DFT results

| Compound | Symmetry | Case | Method | Calculated bandgap energy [eV] | measured |
|---|---|---|---|---|---|
| cubic BaSi2 | - | (001) biaxial strain, ε = +1.2% | PBEsol | 0.0 | unstrained BaSi2 (orthorhombic): band gap 1.3 eV (polycrystal, resistivity vs temperature) |
| In2Al2PAs3 | P3m1 | - | HSE06 | 1.6 | - |
| CaO | - | (111) biaxial strain, ε = -0.8% | DD-RSH-CAM | 7.2 | unstrained CaO (Fm-3m): band gap 6.9 eV (direct, optical) |
| CuAlSe2 | P42/m | +0.75% biaxial strain in the (001) plane | r²SCAN+rVV10 | 2.5 | unstrained CuAlSe2 (chalcopyrite, I-42d): band gap 2.71 eV |
| AuMgCuZn | F-43m | cell parameters taken from AuAgCuZn | LDA | 0.0 | - |
| WMo | Cmmm | cell parameters taken from TaMo | HSE06 | 0.0 | - |
| Cd2Zn3S3Te2 | R3m | - | revPBE0 | 1.4 | - |
| SiSe2 | Ibam | at 2 GPa | QSGW | 3.2 | SiSe2 (phase not stated) at ambient pressure: band gap 2.4 eV |